Within r2SCAN+rVV10, CTl2Y2 (P-3m1, #164) is found to have a formation energy of -0.5 eV/atom.
ThAg2As2 (P-3m1) was studied in HSE, where its formation energy equals -0.7 eV/atom.
Within r²SCAN, B2Li2S5 (Cmcm, #63) is found to have a formation energy of -0.8 eV/atom.
Within r²SCAN, Pt2Se3Tl (P6_3mc, #186) is found to have a formation energy of -0.5 eV/atom.
Within rev-vdW-DF2, Hg3O2 (P-1) is found to have a formation energy of -0.3 eV/atom.
Au4Cs6H18Pd (P4/nmm, #129) was studied in r2SCAN+rVV10, where its formation energy equals -0.3 eV/atom.
PtSnZn (F-43m, #216) was studied in LDA, where its formation energy equals -0.4 eV/atom.
Ta3VRu2 (Cmmm) was studied in r2SCAN+rVV10, where its formation energy equals -0.4 eV/atom.
Cu6P2Se (I4/mmm) was studied in r²SCAN, where its formation energy equals -0.1 eV/atom.
O7V2Zr (R-3, #148) was studied in r²SCAN, where its formation energy equals -2.9 eV/atom.
Within r²SCAN, Co3LaNi2 (P6/mmm, #191) is found to have a formation energy of 0.0 eV/atom.
Bi2Pd2Rb (I4/mmm, #139) was studied in r2SCAN+rVV10, where its formation energy equals -0.3 eV/atom.
Within r2SCAN+rVV10, BrGeLa (P4/nmm, #129) is found to have a formation energy of -1.4 eV/atom.
Within r2SCAN+rVV10, half-Heusler CuMgSb (F-43m, #216) is found to have a formation energy of -0.3 eV/atom.
ICl (P4/mnc) (no spin) was studied in r2SCAN+D4, where its formation energy equals -0.2 eV/atom. Measurements on ICl (monoclinic, P21/c) find a formation enthalpy of -35 kJ/mol.
mixed-valence perovskite AuCl3Cs was studied in rev-vdW-DF2, where its formation energy equals -1.2 eV/atom.
Within r2SCAN+rVV10, ordered Ba0.5Sr1.5Pt (P-4m2, #115) is found to have a formation energy of -0.7 eV/atom.
Within r²SCAN, AlBaSi3 (I4mm, #107) is found to have a formation energy of -0.2 eV/atom.
Within r²SCAN, Os2PtB (P-3m1) is found to have a formation energy of -0.1 eV/atom.
Bi2Te (P4/nmm, #129) was studied in r2SCAN+D4, where its formation energy equals -0.1 eV/atom.
Within r²SCAN, MgHfH4 (P4/mmm) is found to have a formation energy of -0.4 eV/atom.
La2CoCuI (Amm2) was studied in r²SCAN, where its formation energy equals -0.6 eV/atom.
Within r²SCAN, anti-K2NiF4-type Br2K4O is found to have a formation energy of -1.6 eV/atom.
BKN2Zn (P4/mmm, #123) was studied in HSE, where its formation energy equals -0.3 eV/atom.
BaP3 (C2/m) was studied in r2SCAN+rVV10, where its formation energy equals -0.8 eV/atom.
Within r²SCAN, Se4Ta2Tl (Imm2, #44) is found to have a formation energy of -0.9 eV/atom.
Within r2SCAN+rVV10, BaCu2Sb2 (P4/nmm, #129) is found to have a formation energy of -0.6 eV/atom.
Within r²SCAN, HInPbSr (P6_3mc, #186) is found to have a formation energy of -0.4 eV/atom.
Within LDA, CN4Si2Ta2 (P-3m1, #164) is found to have a formation energy of -1.2 eV/atom.
Within r2SCAN+rVV10, Au3HRb4 (Im-3m, #229) is found to have a formation energy of -0.2 eV/atom.
Within GGA-PBEsol, Ca5Cu2H14 (I4/mmm, #139) is found to have a formation energy of -0.5 eV/atom.
Al2Nd2O9Sr3 (I4/mmm, #139) was studied in r2SCAN+rVV10, where its formation energy equals -3.4 eV/atom.